Computed values

At the DFT (r2SCAN) level, the (001) surface of IrAg2Zn8 (Immm) (11.4 Å film) (remark: doubtful) shows an electronic DOS in a window of about ±0.2 eV centered on the Fermi energy of 0.317 states/eV per atom.
At the hybrid DFT (HSE06) level, a (100) slab of N5Nb4 (I4/m, tetragonal) (film thickness 6.8 Å) shows an electronic DOS in a window of about ±0.2 eV centered on the Fermi energy of 0.213 states/eV per atom.
According to DFT (r2SCAN), a film, in (010) orientation, of CrIrNi (around 8 Å in thickness, indices relative to the ordered structure's axes, outermost Cr exchanged for W) has an electronic DOS in a window of about ±0.2 eV centered on the Fermi energy of 0.716 states/eV per atom.
At the DFT (PBEsol) level, a film, in (001) orientation, of neodymium monotelluride (NdTe) (thickness of about 10 Å, with substitution of the outermost Nd by Y) (remark: doubtful) shows an electronic DOS in a window of about ±0.2 eV centered on the Fermi energy of 1.423 states/eV per atom.
At the DFT (PBEsol) level, Ag2Ca4Ga (R-3m, rhombohedral) shows an electronic DOS in a window of about ±0.2 eV centered on the Fermi energy of 0.570 states/eV per atom, a GH of 18.85 GPa, a Young's modulus (Voigt–Reuss–Hill average) of 47.64 GPa, a stiffness matrix element C11 of 60.53 GPa, a stiffness matrix element C12 of 25.04 GPa and a stiffness matrix element C13 of 18.78 GPa.
According to r2SCAN+rVV10, a (110) slab of CoLaPdSb2 (P4/nmm, tetragonal) (film thickness 9.0 Å) has an electronic DOS in a window of about ±0.2 eV centered on the Fermi energy of 0.626 states/eV per atom.
According to DFT (PBEsol), a (0001) slab of AlFe2 (P-3m1, trigonal) (film thickness 12.7 Å) has an electronic DOS in a window of about ±0.2 eV centered on the Fermi energy of 0.688 states/eV per atom, a spin polarization near the Fermi level of -23.35 %, a highest spin moment of any atom of 2.368 Bohr magnetons, a magnetocrystalline anisotropy energy (positive for an easy axis) of -0.044 meV per atom and a mL (most magnetic element) of 0.050 Bohr magnetons.
According to v2-sregTM, the (101) surface of Mg3Au2In (P4/mmm) (9.5 Å film) (remark: doubtful) has an electronic DOS in a window of about ±0.2 eV centered on the Fermi energy of 0.341 states/eV per atom.